Computed values

[r²SCAN+rVV10] orthorhombic Ag3Sn (001)/rock-salt MgO (100) junction (remark: this method failed a lab check: work of separation): W_sep = 0.58 J/m^2
[r²SCAN+rVV10] bcc Mo (110)/1T'-MoTe2 (001) junction: W_sep = 1.73 J/m^2, d_min (film–substrate) = 2.65 Å, contact potential difference Φ(Mo) − Φ(MoTe2) = -0.18 eV